Calculated properties

orthorhombic YTiO3 by DFT-r2SCAN → energy of cohesion 7.00 eV/atom
cotunnite-type PbBr2 [Pnma], on the r2SCAN+rVV10 structure by RPA → energy of cohesion 2.82 eV/atom; vs measured: cohesive energy = 2.4 eV per atom